First-principles data

[r2SCAN meta-GGA] (100)-oriented Pr₂SiO₄CN₂ surface (P-1), N termination above Pr: γ_surf = 1.0 J/m^2
[r2SCAN meta-GGA] (100)-oriented AlAuV surface (P4/nmm), AlAuV termination above AlAuV: γ_surf = 1.8 J/m^2
[r2SCAN meta-GGA] (010)-oriented Zn₃TeS₂ surface (Cc), ZnTeS termination above Zn: γ_surf = 0.4 J/m^2
[r2SCAN+rVV10] (110)-oriented MgBa₃O surface (Pm-3m), a half-occupied layer of BaMgO termination above 2 Ba: γ_surf = 0.6 J/m^2
[r2SCAN meta-GGA] (001)-oriented CaBa₂F₆ surface (Immm), Ba termination above 2 F: γ_surf = 0.5 J/m^2
[r2SCAN meta-GGA] Sc5GeSe5 (C2/m), (010) surface, ending in Sc5GeSe5 over Sc5GeSe5: γ_surf = 0.5 J/m^2
[r2SCAN meta-GGA] (101)-oriented Mn₂CaP₂ surface (I4/mmm), P termination above Mn: γ_surf = 0.9 J/m^2
[r2SCAN+rVV10] (100)-oriented NH₄AgMoS₄ surface (I-4), S termination above S and H: γ_surf = 0.2 J/m^2
[r2SCAN meta-GGA] (121)-oriented Rh₄Mg surface (I4/m), Rh4Mg termination above Rh4Mg: γ_surf = 1.8 J/m^2
[r2SCAN meta-GGA] (001)-oriented Zn₄Ca₂Sr surface (Immm), Ca termination above Zn: γ_surf = 0.5 J/m^2
[r2SCAN+rVV10] TcSbO2F8 (P21/c), (001) surface, ending in half a plane of F over half a plane of F, O, F and TcF2: γ_surf = 0.1 J/m^2
[r2SCAN meta-GGA] (0001)-oriented Ru₂SrO₈ surface (R-3), O termination above 3 O: γ_surf = 0.2 J/m^2